Calculated properties

## Ir in place of one Ti atom 4.2 Å below the Al-terminated γ-TiAl(110) surface, indices of the four-atom cell
rev-vdW-DF2 results
vertical position of Ir above the clean surface's outermost atoms: -4.09 angstrom
deviation of the iridium atom from the regular lattice position: 0.12 angstrom
nearest-neighbor Ir–Ti distance: 2.70 angstrom
nearest-neighbor Ir–Al distance: 2.71 angstrom
Bader net atomic charge Q(Ir): -2.87 e
maximum host-atom displacement: 0.12 angstrom

## InAl₃P₄ [P-43m], Ce substituting for In, ordered alloy
G0W0@r2SCAN + r2SCAN relaxation energies results
remark: less sure for a partly filled d or f shell; the host's gap may be too narrow; a doubtful quasiparticle; not converged with the cell's size; not checked against measurements
ε(+/0) − Ev: 0.73 eV

## a single Ta adatom on Au(111) under 1.5% of biaxial tension
r2SCAN+rVV10 results
remark: the adatom is metastable, as it's lower once it enters or rearranges the surface
place-exchange energy with a surface atom: -2.363 eV

## gas-phase ligand-exchange reaction SiHCl₃ + BBr₃ → SiHBrCl₂ + BBr₂Cl
ωB97M-V//ωB97X-D3(BJ) results
Eckart tunneling correction factor for the highest transition state at 100 °C: 1
Eckart tunneling correction factor for the highest transition state at 200 °C: 1
Eckart tunneling correction factor for the highest transition state at 300 °C: 1
Eckart tunneling correction factor for the highest transition state at 400 °C: 1

## V_O near the a-HfO₂/1L-MoS₂ interface, distance to interface 2 = 4.3 Å, in a-HfO₂, Hf coordination number 4
HSE06+D3(BJ) results
remark: one site in one model; this method missed its lab check
A_iso(177Hf) of the atom with the highest spin population, q = +1: 117.9 MHz

## PtAl [P213], free-standing 0.73 nm thick (100) film, 6 atomic layers, both faces Al/Pt-terminated and cut 0.92 Å above the next Al/Pt layer, with 4.2 H atoms/nm² adsorbed in an ordered layer on the top face, 300 K, current along the more conductive in-plane <100> axis
r2SCAN results
remark: not checked against measurements
width-normalised Sharvin conductance GSh/W: 3.14 G₀/nm
ballistic conductance per unit cross-sectional area: 0.333 ×10¹⁵ S/m²
ballistic G/A as a fraction of the bulk value: 1.65
σ/σ_bulk (same constant τ): 1.49
fraction of the adsorbate-free film's ballistic conductance along the same lattice direction: 0.704

## H transfer to the surface (SiH₂Cl₂* → SiHCl₂* + H*) on the Si-terminated Mo₃Si(110) slab with a preadsorbed I layer of 5.9 atoms nm⁻², surface cell area 1.35 nm²
rev-vdW-DF2 results
transition-state Si–H bond length for the bond being broken: 1.87 angstrom
magnitude of the imaginary frequency at the transition state in the rigid-slab approximation: 302 cm⁻¹
Q_ads^TS (Bader, net): -0.41 e
ZPE correction to the forward barrier: -0.08 eV

## polar-oriented GaN with SiO₂ overlayers, added O atom (bonded to 3 Ga at 1.95 to 2.00 Å; 0.3 Å into the amorphous SiO2 from the interface at the Ga face (0001) of GaN) at a Ga dangling bond (backed by three N) with added O (charge -1; 0.2 Å into the GaN from the interface at the Ga face (0001) of GaN) in a stack
r2SCAN ΔSCF on HSE06 geometries results
remark: atoms' shifts narrowly missed their lab check; one small model of the interface
O 1s binding energy shift relative to the average inside the defect-free amorphous SiO₂: -2.69 eV

## the reaction cyclo[C(CH2O)CHCHCHCH]* → cyclo[C(CH2)CHCHCHCH]* + O* on Pt(111)
r2SCAN+rVV10//rev-vdW-DF2 results
remark: the same calculation in rev-vdW-DF2 missed its lab check
ETS − EIS, with the adsorbed reactant as initial state: 0.99 eV

## In-Ga-Zn oxide (amorphous, 4:1:1 metal atomic ratio), O atom (bonded to 3 In and 1 Zn; 3.91 Å from the defect) at an O vacancy with one H 3.5 Å away (charge -1; as H on metal; the missing O was bonded to 2 In and 1 Ga; the metals nearest to the vacant site are In at 1.7 Å, In at 1.8 Å, In at 2.1 Å, In at 3.0 Å and In at 3.6 Å)
HSE06 on r2SCAN geometries results
remark: such values missed their lab check; a learned potential made the glass; it may ionize in a larger cell; metals trap two of the electrons, and in HSE06 such forms are almost never as stable as charge +1
¹⁷O quadrupolar coupling constant C_Q: 2.67 MHz

## aqueous reaction SiF₃-N(SiH₃)₂ + F⁻ (Si–N cleavage, SiN_x cluster model), etchant at 1 mol/L, no additional explicit waters, associative path
DLPNO-CCSD(T)/CBS//B3LYP-D4 plus ωB97M-V/SMD solvation results
remark: this method missed its lab check; the change with temperature is unreliable; rough, as its top isn't a saddle; with so few waters the barrier may be far off; ωB97M-V's Si-N barriers are far below those from measured etch rates
log10 of the Eyring rate constant per bond (s⁻¹) at 80 °C and 1 M etchant: -10.0

## Bi atom inserted into amorphous MoN, inserted into the largest voids, then relaxed, average over sites
r2SCAN results
remark: this method missed its lab check; a learned potential made the glass; the glass settled further at some sites; single hops understate the barrier to diffusion
lowest hopping barrier (single jump): 2.18 eV
solution energy at the transition state of the lowest-barrier hop (bulk Bi reference): 4.37 eV

## H–Si(100)(2×1) with one Si–H bond per dimer atom, band of the antisymmetric C-H stretch of CH3 bonded to O (4 modes per cell) at the reacting site after the step Si-H* + SiPh(OMe)3 → Si-SiPh(OMe)2* + MeOH, cell area 1.2 nm²
PBEsol results
remark: the product may have lower forms
average length of the bonds undergoing the stretching vibration: 1.105 angstrom

## interstitial N in a stack of amorphous Al2O3 between Mo(110) electrodes with 6.2 more O per nm², 6.8 Å from the electrode's outer plane at interface 1, in the amorphous Al2O3, 8.9×10¹³ per cm²
HSE06 results
remark: one site in one model; another charge is nearly as low
defect charge state q at the Fermi level of the electrode: -3 e
change in the electrode's Bader electron count caused by the defect: -1.33
length of the shortest bond formed by the N atom, with Al: 1.780 angstrom
charge state of the N atom by Bader charge partitioning: -2.38 e

## Br adsorbed on clean Al(100), coverage 0.8 nm⁻², removal of one surface atom as Al(g), 1.27 nm² surface cell
rev-vdW-DF2//r2SCAN+rVV10 results
remark: not checked against measurements; an upper bound
lowest removal energy found among the sites, with any ligands supplied by the surface: 3.49 eV

## (101)-oriented alpha-cristobalite SiO₂ with a silanol number of 4.9 OH/nm2 (all single silanols), reaction Zr-O-H* + InMe3 → Zr-O-InMe2* + CH4 (next cycle's ligand exchange; following O-H* + ZrCl4 → O-ZrCl3* + HCl and then O-ZrCl3* + H2O → O-ZrCl2(OH)* + HCl and then O-ZrCl2(OH)* + H2O → O-ZrCl(OH)2* + HCl and then O-ZrCl(OH)2* + H2O → O-Zr(OH)3* + HCl; the grafted Zr is bonded to one O and one OH of the surface), 1.63 nm² supercell
rev-vdW-DF2//r2SCAN+rVV10 results
remark: r2SCAN+rVV10 missed its lab check on barriers
ΔE‡ relative to the adsorbed reactants: 0.47 eV
energy of the transition state with respect to the infinitely separated reactants: -0.27 eV
overall energy barrier including desorption (largest rise from any state to a subsequent one): 0.47 eV

## cubic yttrium oxide, Cu substituting for Y, 6-coordinate Y site, mean Y–O bond length 2.28 Å, spin-only moments 2 μB (charge 0) and 1 μB (charge -1), charge 0 in a higher-lying local minimum
HSE06 results
remark: such values missed their lab check
relaxation energy in charge state 0, from the equilibrium geometry of charge state -1: 0.99 eV
electron–phonon coupling strength (Huang–Rhys factor) in charge state 0, from the geometry of charge state -1: 27
effective mode energy in charge state 0, one-dimensional 0/-1 configuration coordinate: 31 meV
relaxation energy in charge state -1, from the equilibrium geometry of charge state 0: 1.24 eV
electron–phonon coupling strength (Huang–Rhys factor) in charge state -1, from the geometry of charge state 0: 31
effective mode energy in charge state -1, one-dimensional 0/-1 configuration coordinate: 35 meV

## cubic zinc telluride, Rh substituting for Zn
r2SCAN+rVV10 with HSE06 band edges results
remark: such peaks were too low in GaN
luminescence peak if a centre of charge -1 captures a hole radiatively: 0.97 eV

## cleavage of the Si–N bond of the silicon nitride cluster model Si(NH₂)₂(OH)-NHSiH₃ by H₃PO₄ in aqueous solution, etchant at 1 mol/L, no additional explicit waters, associative path
r2SCAN-D4/SMD//B3LYP-D4 results
remark: this method missed its lab check
Gibbs free energy of the reactant complex relative to the separated reactants at 25 °C: -35.9 kJ mol⁻¹
activation free energy ΔG‡ from the isolated reactants to TS1 at 25 °C (H transfer with formation of the Si-O bond): -12.1 kJ mol⁻¹
G_rel of the 1st intermediate (adduct, T = 25 °C, referenced to separated reactants): -81.4 kJ mol⁻¹
ΔG(IM2) relative to isolated reactants (adduct, T = 25 °C): -49.6 kJ mol⁻¹
TS3 free energy referenced to the free reactants (H transfer, 25 °C): -47.6 kJ mol⁻¹
ΔG(INT3, adduct) vs. separated reactants at 25 °C: -61.2 kJ mol⁻¹

## F on O's site in amorphous Ga-Zn oxide (Ga:Zn = 2:1), at an O site originally bonded to Ga at 1.82 Å, Ga at 1.95 Å, Zn at 1.98 Å
DD-PBE0 results
remark: a learned potential made the glass; not checked against measurements; one site in one model
Fermi level, counted upwards from the conduction band minimum, at which the ion takes two electrons and parts into a neutral O vacancy and a distant ion (charge +1): -0.34 eV

## H adsorbed on clean Nb(110), coverage 1.1 nm⁻², reaction H(g) → H(surface), 0.92 nm² surface cell
r2SCAN+rVV10 results
remark: this method missed its lab check
mean differential reaction energy over the range from zero to this coverage: -3.41 eV

## monoclinic HfO2 [P21/c], Sc on Hf's site next to W on Hf's site, in its lowest form at each charge
HSE06 results
remark: not checked against measurements
ε(+/0) − Ev: 3.04 eV
pressure coefficient of the (+1/0) charge transition level with respect to the valence band edge: 5 meV/GPa
pressure coefficient of EC − ε(+1/0): -5 meV/GPa

## initially bare W(110), after adsorbing 14.2 N per nm², 0.85 nm² cell
r2SCAN+rVV10 results
remark: a rebuilt layer, which a real surface needn't reach
number of broken back bonds per cell: 7

## O adsorbed on clean Ir(111), coverage 15.7 nm⁻², removal of one surface atom as IrO(g), 0.76 nm² surface cell
r2SCAN+rVV10 results
remark: not checked against measurements; a rebuilt layer, which a real surface needn't reach; an upper bound
lowest removal energy found among the sites, with any ligands supplied by the surface: 6.51 eV